amorphous In61Si28Sn11 oxide / r2SCAN+rVV10 (remark: a learned potential made the glass) / electronic dielectric constant 3.67 / static dielectric constant 12.6
Te-As-Ge-Se glass (26 at.% As, 21 at.% Ge and 10 at.% Se, balance Te) / r2SCAN+rVV10 (remark: a learned potential made the glass) / electronic dielectric constant 13.9 / static dielectric constant 20.3
amorphous Al79Nb21 oxide / r2SCAN+rVV10 (remark: a learned potential made the glass) / electronic dielectric constant 3.43 / static dielectric constant 11.8
amorphous Sn65In29W6 oxide / r2SCAN+rVV10 (remark: a learned potential made the glass) / electronic dielectric constant 4.38 / static dielectric constant 16.1
Al38Si4.2O42.1N15.6 glass / r2SCAN+rVV10 (remark: a learned potential made the glass) / electronic dielectric constant 3.16 / static dielectric constant 8.76
Si:H glass (27 at.% H, mass density 1.958 g cm⁻³) / r2SCAN+rVV10 (remark: a learned potential made the glass) / electronic dielectric constant 11.2 / static dielectric constant 12.9
titanium tantalum oxide glass (Ti0.55Ta0.45O2.225) / r2SCAN+rVV10 (remark: a learned potential made the glass) / electronic dielectric constant 4.96 / static dielectric constant 24.4
lithium silicon boron aluminum oxide glass (Li0.35Si0.3B0.27Al0.08O1.3) / r2SCAN+rVV10 (remark: a learned potential made the glass) / electronic dielectric constant 2.35 / static dielectric constant 6.11
amorphous Ge47Ga19Se34 / r2SCAN+rVV10 (remark: a learned potential made the glass) / electronic dielectric constant 13.8 / static dielectric constant 18.7
silicon phosphorus strontium oxide glass (Si0.69P0.21Sr0.1O2.005) / r2SCAN+rVV10 (remark: a learned potential made the glass; the cells have voids) / electronic dielectric constant 2.32 / static dielectric constant 4.96
silicon calcium zirconium oxide glass (Si0.62Ca0.29Zr0.09O1.71) / r2SCAN+rVV10 (remark: a learned potential made the glass) / electronic dielectric constant 2.65 / static dielectric constant 7.60
Te-Ge-Si-Se glass (29 at.% Ge, 24 at.% Si and 16 at.% Se, balance Te) / r2SCAN+rVV10 (remark: a learned potential made the glass) / electronic dielectric constant 12.6 / static dielectric constant 17.8
tantalum tungsten barium titanium oxide glass (Ta0.33W0.31Ba0.19Ti0.17O2.285) / r2SCAN+rVV10 (remark: a learned potential made the glass) / electronic dielectric constant 3.72 / static dielectric constant 15.8
Hf26.4Sc14.2O29.7N29.7 glass / r2SCAN+rVV10 (remark: a learned potential made the glass) / electronic dielectric constant 5.96 / static dielectric constant 26.1
hafnium silicon aluminum oxide glass (Hf0.42Si0.34Al0.24O1.88) / r2SCAN+rVV10 (remark: a learned potential made the glass) / electronic dielectric constant 3.17 / static dielectric constant 10.0
Si-Y-O glass (cation ratio Si:Y = 82:18) / r2SCAN+rVV10 (remark: a learned potential made the glass) / electronic dielectric constant 2.46 / static dielectric constant 5.90